Simulation summary

PBEsol+D3 gives the (11-20) surface of 2H-CuInO2 [P63/mmc] (8.4 Å film) an ionization energy of 4.63 eV.
PBEsol predicts that a (11-20) slab of MgCd2PAs [P3m1, no. 156] (6.3 Å thick film) has an ionization energy of 4.95 eV.
r²SCAN gives the (11-20) surface of ScAlN2 [R3m] (9.8 Å film) an ionization energy of 4.32 eV.
PBEsol predicts that the (001) surface of theta-Al2O3 [C2/m] (16.4 Å film) has an ionization energy of 6.63 eV.
PBEsol predicts that the (100) surface of RbAuS [Cmcm] (13.2 Å film) has an ionization energy of 4.31 eV.
PBEsol gives a (11-20) slab of BaMgC2O6 [R-3m, no. 166] (10.1 Å thick film) an ionization energy of 6.56 eV.
r²SCAN predicts that a (1 0 0) slab of ordered PbS0.8Se0.2 [Immm, no. 71] (8.6 Å thick film) has an ionization energy of 4.85 eV.
HSE06 predicts that a (11-20) slab of GaAlNP [P3m1, no. 156] (7.1 Å thick film) has an ionization energy of 5.89 eV.